DFT results

HSE06 with spin–orbit coupling gives Ba3Se7Th (Imm2, #44) a 900 K thermoelectric power (TEP) without doping of -855 μV K⁻¹.